DFT results

Crystal; Symmetry; Method; Result
Ca2NiPt3Sb4; No. 115; DFT (r2SCAN); formation enthalpy -0.70 eV per atom
AgIrBr6; No. 12; r2SCAN+rVV10; "average Bader charge of Ag 0.64 e; average Bader charge of Ir 0.76 e; average Bader charge of Br -0.23 e"
VMoB4; No. 71; DFT (r2SCAN); "average Bader volume per V atom 8.2 Å³; average Bader volume per Mo atom 11.4 Å³; average Bader volume per B atom 7.5 Å³"
Eu3In2O7; No. 36; DFT (r2SCAN); cell volume per atom 14.3 Å3/atom
NaBa2ReN4; No. 11; DFT (r2SCAN); "average Bader volume per Na atom 9.1 Å³; average Bader volume per Ba atom 25.4 Å³; average Bader volume per Re atom 12.7 Å³; average Bader volume per N atom 18.4 Å³"
LaPt3Ge; P4mm; DFT (r2SCAN); D(E_F) 0.62 per eV per atom
La2Fe2O5S2; No. 12; DFT (r2SCAN); maximum spin moment within an atomic sphere 3.48 μB
CrFeRuSi; No. 216; DFT (r2SCAN); "Cr 3d PDOS per atom integrated over occupied states 5.0; centroid of the occupied Cr 3d PDOS (E_VBM = 0) -2.26 eV; Fe 3d PDOS per atom integrated over occupied states 7.0; centroid of the occupied Fe 3d PDOS (E_VBM = 0) -1.80 eV; Ru 4d PDOS per atom integrated over occupied states 7.5; centroid of the occupied Ru 4d PDOS (E_VBM = 0) -3.36 eV"
RbLaMgTe3; No. 63; r2SCAN with spin–orbit coupling; "energy separation of the spin-split valence bands 0.00 meV; α (VB spin splitting) 0.00 eV Å; spin splitting Δ_CB 0.00 meV; linear spin-splitting coefficient of the conduction band 0.00 eV Å"
RhPtZn4; C2/m; DFT (r2SCAN); "rhodium electric field gradient (V_zz) -5.93 ×10²¹ V/m²; quadrupole asymmetry parameter for rhodium 0.65"
V2Mn3Ga3; Immm; DFT (r2SCAN); formation enthalpy -0.27 eV per atom
Y3Zr3Rh9Si2; No. 189; DFT (r2SCAN); "interband imaginary permittivity ε″ at 0.5 eV 64; interband imaginary permittivity ε″ at 0.75 eV 41; interband imaginary permittivity ε″ at 1 eV 31; interband imaginary permittivity ε″ at 1.25 eV 27; interband imaginary permittivity ε″ at 1.5 eV 26; interband imaginary permittivity ε″ at 2 eV 18"